1. underdense amorphous InGaZnO₄ of density 4.75 g/cm³, In atom (neighbours O at 2.06, 2.07, 2.18, 2.22 and 2.27 Å; nearest metal Ga at 3.07 Å; 5.11 Å from the defect) at an O vacancy (charge +1; the missing O was bonded to 1 In, 2 Ga and 1 Zn; nearest metals Ga at 1.9 Å, Ga at 2.1 Å, In at 2.3 Å, Zn at 2.5 Å and Ga at 2.9 Å): HSE06 on r2SCAN geometries (remark: a learned potential made the glass; this form is never the stable one in HSE06) s-projected atomic spin population (PAW sphere) 0.005 electrons, p component of the local spin magnetization in the PAW sphere 0.002 electrons, d contribution to the atomic spin moment inside the PAW sphere 0.001 electrons